DFT results

Within DFT (r2SCAN), Li4SeS [P4/mmm] is found to have an incompressibility of 39 GPa.